Computed values

Task: estimate the r2SCAN+rVV10 result for monoclinic MgSbS2Br (C2/m, No. 12).
Answer: calculated least direct gap 2.23 eV and calculated band gap with spin-orbit coupling 2.13 eV